formula	case	theory	result
second transition state in the aqueous cleavage of the Hf-O bond of Hf(OH)3-OAl(OH)2(H2O) (a cluster model of doped or mixed HfO2) by HF with H3O⁺	3 further explicit waters, etchant at 1 mol/L, its parts already together, a path on which the metal first binds the new group; at this point: Hf-O breaks	B3LYP-D4/C-PCM	interatomic distance r(Hf-O) for the bond to the departing group 2.988 angstrom; imaginary-mode frequency νi (magnitude) 104 cm-1
first transition state in the aqueous cleavage of the Hf-O bond of Hf(OH)3-OZr(OH)3 (a cluster model of doped or mixed HfO2) by HF	3 further explicit waters, etchant at 1 mol/L, a path on which the metal first binds the new group; at this point: Hf-F forms	B3LYP-D4/C-PCM	interatomic distance r(Hf-O) for the bond to the departing group 2.119 angstrom; imaginary-mode frequency νi (magnitude) 98 cm-1; incipient Hf–F bond length 2.996 angstrom; angle between the incoming and leaving groups at the reaction center 77 °
gas-phase reaction Hf(CH3)2Cp2 + B(OH)(OSiH3)2 → Hf(OB(OSiH3)2)(CH3)2Cp + CpH	second reactant: a molecular model of boron's hydroxyl; surface modeled: silica	ωB97X-D3(BJ)	interatomic distance R(Hf-O) of the newly created bond in the first product 1.96 angstrom; Hf–O Mayer bond order in the first product (new bond) 0.90; Hirshfeld charge of Hf in the first product 0.69 e; length of the new hydrogen–carbon bond in the second reaction product 1.11 angstrom; Mayer bond order of the second product's new hydrogen–carbon bond 0.92
transition state 3 in the aqueous-phase Hf–O scission of the HfO2 model cluster Hf(OH)2F-OHf(OH)3 by H3PO4	3 further explicit waters, etchant at 1 mol/L, a path on which the metal first binds the new group; at this point: Hf-O breaks	B3LYP-D4/C-PCM	interatomic distance r(Hf-O) for the bond to the departing group 3.110 angstrom; imaginary-mode frequency νi (magnitude) 111 cm-1
second intermediate in the aqueous cleavage of the Hf-O bond of Hf(OH)3-OSi(OH)3 (a cluster model of a silicate of Hf) by HF2⁻	3 further explicit waters, etchant at 1 mol/L, a path on which the metal first binds the new group; at this point: with the bond whole and a new group other than water on the metal	B3LYP-D4/C-PCM	interatomic distance r(Hf-O) for the bond to the departing group 2.046 angstrom
second intermediate in the aqueous cleavage of the Hf-O bond of Hf(OH)3-OHf(OH)3 (a cluster model of HfO2) by HO2⁻ (keeping its O-O bond)	3 further explicit waters, etchant at 1 mol/L, a path on which the metal first binds the new group; at this point: with the bond whole and a new group other than water on the metal	B3LYP-D4/C-PCM	interatomic distance r(Hf-O) for the bond to the departing group 2.225 angstrom
gaseous Hf(OMe)3	name: trimethoxohafnium	ωB97X-D3(BJ)	central atom–ligand distance d(Hf–O) 1.929 angstrom; O–Hf–O angle 120 °
gas-phase reaction Hf(CH3O)3Cp + cyclo[OSiH2OSiH2] → Hf(OSiH2OSiH2OCH3)(CH3O)2Cp	second reactant: a molecular model of a siloxane ring of two Si; surface modeled: silica	ωB97X-D3(BJ)	Hf···O separation in the product after cleavage of this bond 3.62 angstrom; product Mayer bond order for the broken hafnium–oxygen bond 0.03; length of the new hafnium–oxygen bond in the reaction product 1.99 angstrom; Mayer's bond order for the new hafnium-oxygen bond in the reaction product 0.86; length of the new silicon–oxygen bond in the reaction product 1.64 angstrom; Mayer's bond order for the new silicon-oxygen bond in the reaction product 1.15
gaseous Hf(OtBu)4	-	PBE0-D3(BJ)	d(Hf-O), centre to ligand 1.914 angstrom; IAO atomic charge at the Hf centre 1.53 e; QTAIM atomic charge q(Hf) at the central atom 2.68 e
gas-phase reaction HfCpCl3 + SiF(OH)(OSiH3)2 → Hf(OSiF(OSiH3)2)CpCl2 + HCl	second reactant: a molecular model of a silanol beside a fluoride; surface modeled: silica	ωB97X-D3(BJ)	interatomic distance R(Hf-O) of the newly created bond in the first product 1.95 angstrom; Hf–O Mayer bond order in the first product (new bond) 0.96; Hirshfeld charge of Hf in the first product 0.64 e; length of the new hydrogen–chlorine bond in the second reaction product 1.28 angstrom; Mayer bond order of the second product's new hydrogen–chlorine bond 0.99
first intermediate in the aqueous cleavage of the Hf-O bond of Hf(OH)3-OHf(OH)3 (a cluster model of HfO2) by F⁻	1 further explicit water, etchant at 1 mol/L, a path on which the metal first binds the new group; at this point: with the bond whole and a new group other than water on the metal	B3LYP-D4/C-PCM	interatomic distance r(Hf-O) for the bond to the departing group 1.992 angstrom; d(Hf–F) of the new bond 2.034 angstrom; entering group–reaction centre–leaving group bond angle 95 °
the gas-phase reaction Hf(CH3O)(MeCp)2(CH3) + C6H5OH → Hf(OC6H5)(CH3O)(MeCp)2 + CH4	second reactant: a molecular model of a phenolic hydroxyl; surface modeled: an oxidised carbon mask, or a resist	ωB97X-D3(BJ)	interatomic distance R(Hf-O) of the newly created bond in the first product 2.01 angstrom; Hf–O Mayer bond order in the first product (new bond) 0.87; Hirshfeld charge of Hf in the first product 0.61 e; length of the new hydrogen–carbon bond in the second reaction product 1.10 angstrom; Mayer bond order of the second product's new hydrogen–carbon bond 1.00
first transition state in the aqueous cleavage of the Hf-O bond of Hf(OH)3-OTi(OH)3 (a cluster model of doped or mixed HfO2) by H3PO4	3 further explicit waters, etchant at 1 mol/L, a path on which the metal first binds the new group; at this point: Hf-O forms	B3LYP-D4/C-PCM	interatomic distance r(Hf-O) for the bond to the departing group 2.033 angstrom; imaginary-mode frequency νi (magnitude) 34 cm-1; incipient Hf–O bond length 3.400 angstrom; angle between the incoming and leaving groups at the reaction center 74 °
gaseous Hf(OiPr)3⁻	singlet, anion of: triisopropoxohafnium	ωB97X-D3(BJ)	central atom–ligand distance d(Hf–O) 1.955 angstrom; minimum O-Hf-O angle 119 °; largest O–Hf–O bond angle 121 °
first TS of the aqueous Hf(OH)3-OHf(OH)3 + NH3 reaction (Hf-O bond breaking, cluster model of HfO2)	3 further explicit waters, etchant at 1 mol/L, a path on which the metal first binds the new group; at this point: Hf-N forms	B3LYP-D4/C-PCM	interatomic distance r(Hf-O) for the bond to the departing group 2.191 angstrom; imaginary-mode frequency νi (magnitude) 135 cm-1; incipient Hf–N bond length 3.134 angstrom; angle between the incoming and leaving groups at the reaction center 62 °
the transition state in the aqueous cleavage of the Hf-O bond of Hf(OH)3-OTi(OH)3 (a cluster model of doped or mixed HfO2) by water	3 further explicit waters, in pure water, hydrolysis; at this point: Hf-O breaks	B3LYP-D4/C-PCM	interatomic distance r(Hf-O) for the bond to the departing group 3.197 angstrom; imaginary-mode frequency νi (magnitude) 102 cm-1